Computed values

crystal & symmetry & system & method & remark & result \\
\hline
Y3SnC & Pm-3m & Cd substituting for Sn, 1 in 8 & PBEsol & - & N(E) within ~0.4 eV of E_F 0.388 states/eV per atom \\
Hf₂TiC₂N & P3m1 & substitutional Se impurity at the C site (next to 3 Hf and 3 Ti), 1 out of 8 & r²SCAN+SOC & - & N(E) within ~0.4 eV of E_F 0.277 states/eV per atom \\
Ga₂Co₃Mn & P3̄m1 & neutral Co vacancy defect (next to 5 Ga and 3 Mn), 36-atom supercell & PBEsol & - & N(E) within ~0.4 eV of E_F 0.708 states/eV per atom; DOS spin polarization near E_F 34.55 %; net spin magnetic moment per cell 24.76 μB; maximum atom-resolved spin moment 2.864 μB \\
Ir₇Sc₄Ge₆ & Im3̄m & substitutional W impurity at the Sc site, 1 out of 8 & r²SCAN-L & - & N(E) within ~0.4 eV of E_F 0.438 states/eV per atom \\
BaMg2Ag4 & I4/mmm & neutral Ba vacancy, 28-atom cell & PBEsol & - & N(E) within ~0.4 eV of E_F 0.365 states/eV per atom \\
Zr₆MgN & P1̄ & substitutional Ti impurity at the Zr site (14-fold site), 1 out of 18 & PBEsol & - & N(E) within ~0.4 eV of E_F 0.992 states/eV per atom \\
Ga₂CuPd₃ & P4/mmm & substitutional Au impurity at the Cu site, 1 out of 4 & OFR2 & - & N(E) within ~0.4 eV of E_F 0.369 states/eV per atom \\
PbBeSb₂ & I4̄2d & - & HSE06 & - & N(E) within ~0.4 eV of E_F 0.079 states/eV per atom \\
L12 PtFe₃ & - & substitutional Zn impurity at the Pt site, 1 out of 8 & HSE06 & - & N(E) within ~0.4 eV of E_F 0.292 states/eV per atom; DOS spin polarization near E_F -28.39 %; net spin magnetic moment per cell 77.33 μB; maximum atom-resolved spin moment 3.289 μB \\
Co₉MoWTa & R3m & - & HSE06 & - & N(E) within ~0.4 eV of E_F 0.416 states/eV per atom \\
NiZrB₄ & Cmmm & substitutional Pt impurity at the Ni site, 1 out of 4 & PBEsol & - & N(E) within ~0.4 eV of E_F 0.289 states/eV per atom \\
Al₂GaCo₃ & P4/mmm & substitutional Pb impurity at the Ga site, 1 out of 4 & r²SCAN+rVV10 & - & N(E) within ~0.4 eV of E_F 0.426 states/eV per atom; DOS spin polarization near E_F 18.35 %; net spin magnetic moment per cell 4.16 μB; maximum atom-resolved spin moment 0.691 μB \\
Al₄Cu₂AgIr & P3m1 & neutral Al-on-Ir antisite, 32-atom supercell & r2SCAN & - & N(E) within ~0.4 eV of E_F 0.246 states/eV per atom \\
ordered ZrW₀.₅Mo₁.₅ & R3̄m & neutral Zr vacancy defect, 24-atom supercell & r2SCAN & - & N(E) within ~0.4 eV of E_F 0.785 states/eV per atom \\
BiBa₃O & Pm3̄m & substitutional Ge impurity at the Bi site, 1 out of 8 & HSE06 & doubtful & N(E) within ~0.4 eV of E_F 0.533 states/eV per atom \\
HfSeTe & C2/m & - & HSE06+D3(BJ) & doubtful: the average over energy may be far from the value at the Fermi level itself, and can even change the other way & N(E) within ~0.4 eV of E_F 0.048 states/eV per atom \\
CuAg₂SbTe₄ & I4̄2m & - & r²SCAN+rVV10 & - & N(E) within ~0.4 eV of E_F 0.402 states/eV per atom \\
Sc₂C & P3̄m1 & substitutional Fe impurity at the Sc site, 1 out of 18 & optB86b-vdW & - & N(E) within ~0.4 eV of E_F 0.854 states/eV per atom; DOS spin polarization near E_F -12.68 %; net spin magnetic moment per cell 1.884 μB; maximum atom-resolved spin moment 2.225 μB \\
Si₄C₃Ge & Pm & neutral Ge vacancy defect (site 2 of 2), 32-atom supercell & SCAN & - & N(E) within ~0.4 eV of E_F 0.104 states/eV per atom \\
ordered Zr₃In₀.₅Al₀.₅ & Pm3̄ & - & PBEsol+D3(BJ) & - & N(E) within ~0.4 eV of E_F 1.067 states/eV per atom \\
Ni₄PtIr₃Si₈ & Pm & neutral Ir vacancy defect (next to 4 Ir and 6 Si), 32-atom supercell & mBEEF & - & N(E) within ~0.4 eV of E_F 0.263 states/eV per atom \\
AlCo₂Si₂ & P3̄m1 & substitutional Au impurity at the Co site, 1 out of 12 & PBEsol & - & N(E) within ~0.4 eV of E_F 0.263 states/eV per atom \\
CaPdAu & C2/m & Cd substituting for Au, 1 in 12 & HSE06 & - & N(E) within ~0.4 eV of E_F 0.283 states/eV per atom \\
Ge₅Se₅S & Cm & - & PBEsol & - & N(E) within ~0.4 eV of E_F 0.395 states/eV per atom; Ge₅Se₆–Ge₅S₆ mixing energy (C2/m endmembers as reference) 1.643 meV atom⁻¹ \\
Al₈ZnNi₆ & R3̄ & - & PBEsol & doubtful & N(E) within ~0.4 eV of E_F 0.340 states/eV per atom \\
Ag₅Y₄Mg & P4/mmm & neutral Ag vacancy defect (site 3 of 3), 40-atom supercell & r2SCAN & - & N(E) within ~0.4 eV of E_F 0.675 states/eV per atom \\
V₃P & Pm3̄n & substitutional Cl impurity at the P site, 1 out of 8 & PBEsol & - & N(E) within ~0.4 eV of E_F 0.612 states/eV per atom \\
PdTa & P4/nmm & - & optB88-vdW & - & N(E) within ~0.4 eV of E_F 0.638 states/eV per atom \\
B2 AlFe & - & substitutional Hg impurity at the Al site, 25% Hg doping & vdW-DF & - & N(E) within ~0.4 eV of E_F 1.291 states/eV per atom; DOS spin polarization near E_F -62.93 %; net spin magnetic moment per cell 7.859 μB; maximum atom-resolved spin moment 2.030 μB \\
PtRhSi & F4̄3m & substitutional Zn impurity at the Pt site, 1 out of 8 & LDA & - & N(E) within ~0.4 eV of E_F 0.263 states/eV per atom \\
Al₂Zr₃HfC₂ & P3m1 & substitutional Ge impurity at the C site (next to 6 Zr), 1 out of 8 & optB88-vdW & - & N(E) within ~0.4 eV of E_F 0.423 states/eV per atom \\
AuRh₃Mg₈ & C2/m & - & r2SCAN & - & N(E) within ~0.4 eV of E_F 0.332 states/eV per atom; Mg₂Rh–Mg₂Au mixing energy (I4/mmm endmembers as reference) 6.669 meV atom⁻¹ \\